Computed values

At the PBEsol level, rhombohedral LuAl<sub>2</sub>CNO (No. 166) (remark: doubtful: the gap is so narrow that the bands may be inverted) shows a hole effective mass (harmonic mean over directions) of 0.433 m₀.
At the HLE17 level, MgSn2I6 (C2/m) shows a hole effective mass (harmonic mean over directions) of 1.403 m₀.
At the PBEsol level, orthorhombic InGaPAs (No. 25) (remark: doubtful: the gap is so narrow that the bands may be inverted) shows a hole effective mass (harmonic mean over directions) of 0.067 m₀.
At the PBEsol level, GdCuSTe (R-3m) (-1% uniaxial strain along [0001]) shows a hole effective mass (harmonic mean over directions) of 0.595 m₀, a largest atomic spin magnetic moment of 6.749 μB, an elastic strain energy of 0.543 meV atom⁻¹ and a longitudinal stress in uniaxial tension (+) or compression (−) of -0.681 GPa.
At the r2SCAN level, rhombohedral Rh<sub>4</sub>As<sub>4</sub>Te<sub>3</sub>Se (No. 146) shows a hole effective mass (harmonic mean over directions) of 0.300 m₀.
According to mBEEF, pyrite-type SiN<sub>2</sub> (remark: doubtful) has a hole effective mass (harmonic mean over directions) of 0.717 m₀.
At the rVV10 level, triclinic C<sub>7</sub>H<sub>3</sub>ClN<sub>2</sub>O<sub>2</sub> (No. 2) (remark: doubtful) shows a hole effective mass (harmonic mean over directions) of 3.806 m₀.
According to rSCAN, monoclinic Ge<sub>6</sub>SnSi<sub>3</sub>C<sub>6</sub> (No. 6) has a hole effective mass (harmonic mean over directions) of 0.411 m₀.